Calculated properties

BiMnSbO₆ in P3̄1c, no. 163, temp. 300 K | r2SCAN+U | cubic force at classical thermal amplitudes (% of harmonic): 13 | four-phonon percentage of the total scattering rate of heat-carrying phonons: 8 | coherences' conductivity κC as a percentage of total lattice thermal conductivity: 6
Ca3Sn2O7 in Cmc21, at 300 K | r²SCAN | cubic force at classical thermal amplitudes (% of harmonic): 15 | four-phonon percentage of the total scattering rate of heat-carrying phonons: 9 | coherences' conductivity κC as a percentage of total lattice thermal conductivity: 13
Ca2LaRuO6 in Pc, at 300 K | r²SCAN | cubic force at classical thermal amplitudes (% of harmonic): 16 | four-phonon percentage of the total scattering rate of heat-carrying phonons: 14 | coherences' conductivity κC as a percentage of total lattice thermal conductivity: 22
AuOCl in R3̄, no. 148, temp. 600 K | r²SCAN | cubic force at classical thermal amplitudes (% of harmonic): 22 | four-phonon percentage of the total scattering rate of heat-carrying phonons: 19 | coherences' conductivity κC as a percentage of total lattice thermal conductivity: 12
SrCa₈As₆ in R3̄, no. 148, temp. 300 K | r2SCAN+rVV10 | cubic force at classical thermal amplitudes (% of harmonic): 18 | four-phonon percentage of the total scattering rate of heat-carrying phonons: 6 | coherences' conductivity κC as a percentage of total lattice thermal conductivity: 14
MnInAlTe4 in I-4, at 300 K | r2SCAN+rVV10 | cubic force at classical thermal amplitudes (% of harmonic): 20 | four-phonon percentage of the total scattering rate of heat-carrying phonons: 12 | coherences' conductivity κC as a percentage of total lattice thermal conductivity: 1
RbFe₂S₃ in Cmcm, no. 63, temp. 600 K | r²SCAN | cubic force at classical thermal amplitudes (% of harmonic): 29 | four-phonon percentage of the total scattering rate of heat-carrying phonons: 32 | coherences' conductivity κC as a percentage of total lattice thermal conductivity: 21
chalcopyrite In₀.₅Al₀.₅As, temp. 600 K | r2SCAN+rVV10 | cubic force at classical thermal amplitudes (% of harmonic): 24 | four-phonon percentage of the total scattering rate of heat-carrying phonons: 22 | coherences' conductivity κC as a percentage of total lattice thermal conductivity: 2
MnPtS4 in C2/m, at 300 K | r2SCAN+rVV10 | cubic force at classical thermal amplitudes (% of harmonic): 15 | four-phonon percentage of the total scattering rate of heat-carrying phonons: 7 | coherences' conductivity κC as a percentage of total lattice thermal conductivity: 0.00
Ca2Al2O5 in Ima2, at 300 K | r²SCAN | cubic force at classical thermal amplitudes (% of harmonic): 14 | four-phonon percentage of the total scattering rate of heat-carrying phonons: 10 | coherences' conductivity κC as a percentage of total lattice thermal conductivity: 16
Y₆NiSi₂S₁₄ in P3, no. 143, temp. 600 K | r²SCAN | cubic force at classical thermal amplitudes (% of harmonic): 23 | four-phonon percentage of the total scattering rate of heat-carrying phonons: 10 | coherences' conductivity κC as a percentage of total lattice thermal conductivity: 32
MnGa in R3̄m, no. 166, temp. 300 K | r²SCAN | cubic force at classical thermal amplitudes (% of harmonic): 19 | four-phonon percentage of the total scattering rate of heat-carrying phonons: 10 | coherences' conductivity κC as a percentage of total lattice thermal conductivity: 23
CuIn₂AsTe₂ in I4̄m2, no. 119, temp. 300 K | r2SCAN+rVV10 | cubic force at classical thermal amplitudes (% of harmonic): 21 | four-phonon percentage of the total scattering rate of heat-carrying phonons: 18 | coherences' conductivity κC as a percentage of total lattice thermal conductivity: 1
CaY4Si3O13 in P63, at 300 K | r²SCAN | cubic force at classical thermal amplitudes (% of harmonic): 14 | four-phonon percentage of the total scattering rate of heat-carrying phonons: 20 | coherences' conductivity κC as a percentage of total lattice thermal conductivity: 51
Ni3B in Pnma, at 300 K | r²SCAN | cubic force at classical thermal amplitudes (% of harmonic): 17 | four-phonon percentage of the total scattering rate of heat-carrying phonons: 7 | coherences' conductivity κC as a percentage of total lattice thermal conductivity: 6
Sr5V3O12(O2) in P63/m, at 300 K | r²SCAN | cubic force at classical thermal amplitudes (% of harmonic): 16 | four-phonon percentage of the total scattering rate of heat-carrying phonons: 21 | coherences' conductivity κC as a percentage of total lattice thermal conductivity: 43
Th₃Bi₄ in I4̄3d, no. 220, temp. 300 K | r2SCAN+rVV10 | cubic force at classical thermal amplitudes (% of harmonic): 15 | four-phonon percentage of the total scattering rate of heat-carrying phonons: 6 | coherences' conductivity κC as a percentage of total lattice thermal conductivity: 9
HoAlO₃ perovskite, temp. 600 K | r²SCAN | cubic force at classical thermal amplitudes (% of harmonic): 17 | four-phonon percentage of the total scattering rate of heat-carrying phonons: 9 | coherences' conductivity κC as a percentage of total lattice thermal conductivity: 16
Ba₃LaYS₆ in R3̄c, no. 167, temp. 300 K | r2SCAN+rVV10 | cubic force at classical thermal amplitudes (% of harmonic): 16 | four-phonon percentage of the total scattering rate of heat-carrying phonons: 6 | coherences' conductivity κC as a percentage of total lattice thermal conductivity: 13
Y₂Te₃ in C2/m, no. 12, temp. 600 K | r2SCAN+rVV10 | cubic force at classical thermal amplitudes (% of harmonic): 26 | four-phonon percentage of the total scattering rate of heat-carrying phonons: 10 | coherences' conductivity κC as a percentage of total lattice thermal conductivity: 10
Hg₂SnSiP₄ in I4̄, no. 82, temp. 300 K | r²SCAN | cubic force at classical thermal amplitudes (% of harmonic): 18 | four-phonon percentage of the total scattering rate of heat-carrying phonons: 25 | coherences' conductivity κC as a percentage of total lattice thermal conductivity: 3
half-Heusler HfNiSn in F4̄3m, no. 216, temp. 300 K | r²SCAN | cubic force at classical thermal amplitudes (% of harmonic): 12 | four-phonon percentage of the total scattering rate of heat-carrying phonons: 4 | coherences' conductivity κC as a percentage of total lattice thermal conductivity: 0.00
Sc₂S₃ in P3̄m1, no. 164, temp. 300 K | r2SCAN+rVV10 | cubic force at classical thermal amplitudes (% of harmonic): 18 | four-phonon percentage of the total scattering rate of heat-carrying phonons: 5 | coherences' conductivity κC as a percentage of total lattice thermal conductivity: 1
MnScInS₄ in Imma, no. 74, temp. 300 K | r²SCAN | cubic force at classical thermal amplitudes (% of harmonic): 21 | four-phonon percentage of the total scattering rate of heat-carrying phonons: 9 | coherences' conductivity κC as a percentage of total lattice thermal conductivity: 5